First-principles data

- monoclinic Ni₃Se₄O₁₀Cl₂ in No. 12: DFT-r2SCAN ρ 4.36 g/cm³, decomposition energy (negative if stable) -2 meV/atom, E_coh 3.83 eV atom⁻¹
- rhombohedral CaCl₂ (calcium chloride) in No. 166: r²SCAN+rVV10 ρ 2.24 g/cm³, decomposition energy (negative if stable) 30 meV/atom, E_coh 4.39 eV atom⁻¹ [experiment: CaCl2 (Pnnm): cohesive energy 290.7 kcal/mol; CaCl2 (hydrophilite, Pnnm): density 2.15 g/cm³]
- orthorhombic Rb₂CdAu₄Te₄ in No. 21: r²SCAN+rVV10 ρ 7.23 g/cm³, E_coh 3.01 eV atom⁻¹
- cubic Zn₃PtS₄ in No. 221: DFT-r2SCAN ρ 6.73 g/cm³, decomposition energy (negative if stable) 337 meV/atom, E_coh 3.27 eV atom⁻¹, electronic density of states at the Fermi level N(EF) 0.14 per eV per atom